DFT results

Ru2CoNi (R-3m) / PBEsol / softest optical mode frequency at q = 0 (negative if unstable) 103.8 1/cm